DFT results

- Mg2SrAs2O8 (P-3): r2SCAN formation energy -2.33 eV per atom
- In4TeSeS2 (P1): rev-vdW-DF2 formation energy -0.48 eV per atom
- ZrVSi2O7 (C2), spins ferromagnetic: mBEEF (remark: doubtful: it includes the strain energy of another functional's geometry) formation energy -3.12 eV per atom
- Mn3FeB3 (Cmcm): PBE formation energy -0.36 eV per atom
- Pb4Se3Te (P4mm): r2SCAN (remark: doubtful: it includes the strain energy of another functional's geometry) formation energy -0.61 eV per atom
- Ni2Mo3Nb3 (P4mm): PBEsol formation energy 0.04 eV per atom
- Pb2Zn6Se4Te3S (Fmm2): r2SCAN formation energy -0.61 eV per atom
- ordered PbS0.2Se0.8 (C2/m): MS0 (remark: doubtful: it includes the strain energy of another functional's geometry) formation energy -0.50 eV per atom
- Pd5Ru4 (I4/mmm): PBEsol formation energy 0.13 eV per atom
- Ba4AgAu2Bi (R3m), R3m order with 25% unlike pairs: r2SCAN formation energy -0.75 eV per atom
- ReV2S4Se2 (P3m1): optB88-vdW (remark: doubtful: it includes the strain energy of another functional's geometry) formation energy -0.79 eV per atom
- CoNi2Ga (P4/mmm): r2SCAN formation energy -0.19 eV per atom
- Cs3MoO8 (I-42m): PBEsol formation energy -1.27 eV per atom
- Y3C2 (R-3m): OFR2 formation energy -0.47 eV per atom
- PtWTiSi3 (Amm2): PBEsol formation energy -0.39 eV per atom
- XeF4 (I4/m): r2SCAN+D3(BJ) formation energy -0.70 eV per atom; vs measured: XeF4 (solid, P21/c): formation enthalpy -261.5 kJ/mol (298 K)